{"formula": "Ba₂In₇Al", "sg": "C222, #21", "case": "substitutional Pb on the In site (PbIn) (site 1 of 5), sublattice concentration 1/21", "xc": "r²SCAN+SOC", "mean density of states in a window of roughly ±0.4 eV centred on EF [states/eV per atom]": 0.286}
{"formula": "Pt₅Sn", "sg": "Cmmm, #65", "case": "neutral Pt vacancy (VPt) (site 2 of 3), 36-atom host supercell", "xc": "r²SCAN+SOC", "mean density of states in a window of roughly ±0.4 eV centred on EF [states/eV per atom]": 0.705}
{"formula": "Ca₄RhPd₃", "sg": "P4/mmm, #123", "case": "neutral Pd vacancy (VPd) (site 2 of 3), 32-atom host supercell", "xc": "HSEsol", "mean density of states in a window of roughly ±0.4 eV centred on EF [states/eV per atom]": 0.309}
{"formula": "ZrPtGe", "sg": "P6₃mc, #186", "case": "substitutional Al on the Ge site (AlGe), sublattice concentration 1/12", "xc": "r²SCAN", "mean density of states in a window of roughly ±0.4 eV centred on EF [states/eV per atom]": 0.153}
{"formula": "Rh₂ZnB", "sg": "P2₁/m, #11", "xc": "HSE06", "mean density of states in a window of roughly ±0.4 eV centred on EF [states/eV per atom]": 0.246}
{"formula": "HfTa₂C₂", "sg": "Immm, #71", "case": "neutral Ta vacancy (VTa), 35-atom host supercell", "xc": "TASK", "mean density of states in a window of roughly ±0.4 eV centred on EF [states/eV per atom]": 0.302}
{"formula": "LaPtGe3", "sg": "P2/m", "case": "Al substituting for Ge (site 2 of 3), 16.7% Al", "xc": "r²SCAN", "mean density of states in a window of roughly ±0.4 eV centred on EF [states/eV per atom]": 0.363}
{"formula": "TiSi2", "sg": "P3212", "case": "Cd substituting for Ti, 1 in 9", "xc": "r²SCAN+SOC", "mean density of states in a window of roughly ±0.4 eV centred on EF [states/eV per atom]": 0.351}
{"formula": "ZrTa₃C₄", "sg": "I4/mmm, #139", "case": "neutral Ta vacancy (VTa) (site 1 of 2), 40-atom host supercell", "xc": "HISS", "mean density of states in a window of roughly ±0.4 eV centred on EF [states/eV per atom]": 0.189}
{"formula": "SrPdAgGe₂", "sg": "I4̄m2, #119", "xc": "PBEsol", "mean density of states in a window of roughly ±0.4 eV centred on EF [states/eV per atom]": 0.444}
{"formula": "PdPt₂Sb₂", "sg": "R3̄m, #166", "case": "substitutional Ga on the Sb site (GaSb), sublattice concentration 1/14", "xc": "HSE06", "mean density of states in a window of roughly ±0.4 eV centred on EF [states/eV per atom]": 0.307}
{"formula": "La₈AsP₃Se₄", "sg": "C2, #5", "xc": "PBEsol", "mean density of states in a window of roughly ±0.4 eV centred on EF [states/eV per atom]": 0.405, "energy relative to the composition-weighted average of La₂AsSe and La₂PSe in their C2/c forms [meV/atom]": 0.693}
{"formula": "β1-Cu₃Al", "case": "substitutional Zn on the Cu site (ZnCu) (next to 8 Cu), 8.33% Zn substitution", "xc": "optPBE-vdW", "remark": "doubtful", "mean density of states in a window of roughly ±0.4 eV centred on EF [states/eV per atom]": 0.299}
{"formula": "Ca₄PtBiO", "sg": "I4mm, #107", "case": "neutral Bi vacancy (VBi), 35-atom host supercell", "xc": "r²SCAN", "mean density of states in a window of roughly ±0.4 eV centred on EF [states/eV per atom]": 0.345}
{"formula": "tetragonal YC₂", "sg": "I4/mmm, #139", "case": "substitutional B on the C site (BC), sublattice concentration 1/16", "xc": "PBEsol", "mean density of states in a window of roughly ±0.4 eV centred on EF [states/eV per atom]": 0.248}
{"formula": "W₂Ir₃Co₃", "sg": "Amm2, #38", "case": "substitutional Ag on the Ir site (AgIr) (site 1 of 2), sublattice concentration 1/12", "xc": "HSE06", "remark": "doubtful: the cell isn't fully relaxed", "mean density of states in a window of roughly ±0.4 eV centred on EF [states/eV per atom]": 0.391, "spin polarization around the Fermi energy [%]": 14.63, "net magnetic moment of the simulation cell (spin only) [μB]": 18.46, "largest atomic spin magnetic moment [μB]": 2.004}
{"formula": "Co₃Rh₂NiAl₆", "sg": "Immm, #71", "xc": "LDA", "remark": "doubtful: the average over energy may be far from the value at the Fermi level itself, and can even change the other way", "mean density of states in a window of roughly ±0.4 eV centred on EF [states/eV per atom]": 0.480}
{"formula": "Sn₂Ge₅", "sg": "P1, #1", "case": "neutral Sn vacancy (VSn) (site 1 of 4), 28-atom host supercell", "xc": "PBEsol", "mean density of states in a window of roughly ±0.4 eV centred on EF [states/eV per atom]": 0.267}
{"formula": "SrIr₂Ge₂", "sg": "I4/mmm, #139", "case": "substitutional Pt on the Ir site (PtIr), sublattice concentration 1/10", "xc": "r²SCAN+SOC", "mean density of states in a window of roughly ±0.4 eV centred on EF [states/eV per atom]": 0.278}
{"formula": "Hf₂Nb₂WC₅", "sg": "R3m, #160", "case": "substitutional Si on the C site (SiC) (next to 6 Hf), sublattice concentration 1/20", "xc": "MS1", "mean density of states in a window of roughly ±0.4 eV centred on EF [states/eV per atom]": 0.279}
{"formula": "HfW₂TiO₈", "sg": "Imm2, #44", "case": "neutral O vacancy (VO) (site 1 of 4), 36-atom host supercell", "xc": "HSE06", "mean density of states in a window of roughly ±0.4 eV centred on EF [states/eV per atom]": 0.159}
{"formula": "Mg14NiSn", "sg": "P-6m2", "case": "neutral Mg vacancy (next to 10 Mg and 2 Ni), 32-atom cell", "xc": "PBEsol", "mean density of states in a window of roughly ±0.4 eV centred on EF [states/eV per atom]": 0.383}
{"formula": "BaPd₂Bi₃", "sg": "R3̄m, #166", "xc": "HISS", "mean density of states in a window of roughly ±0.4 eV centred on EF [states/eV per atom]": 0.289}
{"formula": "Co4SnSb12", "sg": "Im-3", "xc": "r²SCAN", "mean density of states in a window of roughly ±0.4 eV centred on EF [states/eV per atom]": 0.317}